{"compound": "Sr3Ca3IrPt2", "space_group": "#189", "system": "pair: Ir Pt", "method": "a learned potential", "cost of the cheapest exchange of two atoms by a learned potential, in cells that it relaxed and DFT didn't [eV]": 0.22, "height of the lowest other order in the smallest cells, or in any if it lies clearly below the crystal, by a learned potential, in cells that it relaxed and DFT didn't [meV per atom]": 23}